crystal; space group; case; functional; remark; result
solid Mo(C11H19N2)O2Cl (C11H19N2 has SMILES CC(C)(C)c1cc(C(C)(C)C)[n-]n1); -; molecular crystal, space group Cc, 4 formula units per primitive cell; rev-vdW-DF2; -; "dens. 1.567 g cm⁻³; length of the unique-axis lattice vector 10.215 Å"
hexagonal Ru; P63/mmc, hexagonal; randomly distributed Al_Ru substitutional defects, 6.2 for every 100 atomic sites of the perfect crystal; GGA-PBEsol; -; "volumetric mass density 12.0 g cm⁻³; ΔV/V0 vs. the defect-free crystal with equal site count (uncertainty ≥ 0.5 percentage points) 0.4 %"
P21/c-phase ZrO2 doped with lanthanum (6.25% of cations), with oxygen vacancies on 1.56% of oxygen sites for charge compensation and on another 3.12% without compensation; -; fully relaxed, single Zr30La2O61 SQS; r2SCAN+rVV10; -; "crystallographic density 5.859 g cm⁻³; effective polar phonon wavenumber 337 cm-1"
a-Pd80Si20; -; non-spin-polarized; RPBE on rescaled r2SCAN cells; "not checked against measurements; a learned potential made the glass"; mass-to-volume ratio 9.72 g cm⁻³
wurtzite AlN containing 16.7 at.% lutetium relative to total cations; -; (0001) film, biaxial strain ε = -1%, one quasi-random cation arrangement in an Al40Lu8N48 cell; r2SCAN+rVV10; -; "crystallographic density 4.908 g cm⁻³; effective polar phonon frequency for E ⊥ c 638 cm-1; effective polar optical phonon frequency parallel to the c axis 561 cm-1"
HfO2 in the tetragonal P42/nmc structure with Al replacing 6.25% of the cations, charge-balanced by vacancies on 1.56% of the O sites; -; epitaxially strained to the (001) plane of the polar phase at +2% biaxial strain, in its own lowest-energy orientation, single Hf30Al2O63 SQS; r2SCAN+rVV10; the tetragonal cell is distorted, and is tetragonal only on average; "crystallographic density 9.816 g cm⁻³; effective polar phonon wavenumber 241 cm-1"
monoclinic (P21/c) Hf0.5Zr0.5O2 with uncompensated vacancies on 3.12% of the O sites; -; stress-free, one quasi-random Hf16Zr16O62 cell; r2SCAN+rVV10; -; "crystallographic density 7.990 g cm⁻³; effective polar phonon wavenumber 351 cm-1"
hexagonal TaN; P-6m2, hexagonal; randomly distributed C_N substitutional defects, c = 2.9/100 per lattice site, or 6% relative to N sites only; GGA-PBEsol; -; "volumetric mass density 15.2 g cm⁻³; ΔV/V0 vs. the defect-free crystal with equal site count (uncertainty ≥ 0.5 percentage points) 0.3 %"
monoclinic (P21/c) Hf0.75Zr0.25O2 with Sc on 6.25% of the cation sites and compensating vacancies on 1.56% of the O sites; -; stress-free, one quasi-random Hf23Zr7Sc2O63 cell; r2SCAN+rVV10; -; "crystallographic density 8.803 g cm⁻³; effective polar phonon wavenumber 348 cm-1"
Lu,Ta-codoped polar orthorhombic HfO2 (Pca2₁) with 12.5% Lu and 12.5% Ta on the cation sites; -; fully relaxed, single Hf24Lu4Ta4O64 SQS; r2SCAN+rVV10; -; "crystallographic density 10.509 g cm⁻³; effective polar phonon wavenumber 304 cm-1"
Al(C4H10O)Cl3(cr) (SMILES code CCOCC for C4H10O); -; molecular solid crystallizing in P21/c, primitive cell containing 4 formula units; rev-vdW-DF2; -; "dens. 1.449 g cm⁻³; length of the unique-axis lattice vector 11.112 Å; lowest non-acoustic phonon frequency at the Gamma point 28 cm-1"
polar orthorhombic (Pca21) Hf0.5Zr0.5O2 with La on 6.25% of the cation sites, Al on 6.25% of the cation sites and compensating vacancies on 3.12% of the O sites; -; stress-free, one quasi-random Hf14Zr14La2Al2O62 cell; r2SCAN+rVV10; the polar phase is strongly distorted; "crystallographic density 7.797 g cm⁻³; effective polar phonon wavenumber 257 cm-1"
cubic Ir; Fm-3m, cubic; randomly distributed B interstitials, 5.8 for every 100 atomic sites of the perfect crystal; GGA-PBEsol; -; "volumetric mass density 21.9 g cm⁻³; ΔV/V0 vs. the defect-free crystal with equal site count (uncertainty ≥ 0.5 percentage points) 3.5 %"
silicon-doped wurtzite Al0.75Sc0.25N (6.25% of the cation sites) with 2.08% compensating cation vacancies; -; (0001) film, biaxial strain ε = +2%, one quasi-random cation arrangement in an Al32Sc12Si3N48 cell; r2SCAN+rVV10; -; "crystallographic density 3.288 g cm⁻³; effective polar phonon frequency for E ⊥ c 594 cm-1; effective polar optical phonon frequency parallel to the c axis 476 cm-1"
amorphous Ir80O20; -; melt-quenched; GGA-PBEsol; "its elements have begun to separate, so it may depend on the cell's size; a learned potential made the glass"; mass-to-volume ratio m/V 18.5 g cm⁻³
wurtzite Al0.67Sc0.33N containing 16.7 at.% lanthanum relative to total cations; -; fully relaxed, single Al24Sc16La8N48 SQS; r2SCAN+rVV10; -; "crystallographic density 4.179 g cm⁻³; effective polar phonon frequency for E ⊥ c 466 cm-1; effective polar optical phonon frequency parallel to the c axis 408 cm-1"